{"formula": "Ir₂Ni intermetallic", "sg": "P-3m1", "case": "-2% uniaxial strain along [11-20]", "xc": "r2SCAN", "mean atomic volume [Å³/atom]": 13.0}
{"formula": "AgBeNaSe₄Si", "sg": "I-4", "xc": "PET-OMat-S (machine-learned potential)", "mean atomic volume [Å³/atom]": 23.6}
{"formula": "Sc2HfN3", "sg": "I4/mmm", "xc": "PBEsol", "formation energy from the elements [eV atom⁻¹]": -2.08}
{"formula": "La₂NiAg intermetallic", "sg": "R3m", "xc": "r²SCAN+rVV10", "electronic density of states near the Fermi level (within about 0.2 eV) [states/eV per atom]": 0.785, "⟨v_F⟩ [10⁵ m/s]": 3.127}
{"formula": "O₇Si₂SnZr", "sg": "C2", "xc": "LC-ωPBE", "calculated E_g^dir [eV]": 9.091}
{"formula": "C₄La₄OS₃", "sg": "Cm", "xc": "r2SCAN", "ε_∞ (isotropic average)": 5.326, "polarization-averaged long-wavelength refractive index": 2.308}
{"formula": "beta-sodium disulfide", "case": "+1% biaxial strain in the (0001) plane", "xc": "PBEsol", "lattice strain Δd/d_0 of the (0001) planes [%]": -0.450}
{"formula": "Zr₄AgAl₃ intermetallic", "sg": "I4/mmm", "xc": "r²SCAN+D3(BJ)-ATM", "electronic density of states near the Fermi level (within about 0.2 eV) [states/eV per atom]": 0.776}